* RuCp2 adsorbed on fluorinated α-Al2O3(1-102), with 8.2 terminal F and 8.2 bridging F per nm², non-dissociative adsorption, θ = 0.82 nm⁻²: RPBE-D3//r2SCAN+rVV10 (remark: not checked against measurements; the clean slab may have lower forms; the surface is metastable, as it has a lower form; a bond of the surface opens) adsorption energy E_ads (negative = exothermic) -2.49 eV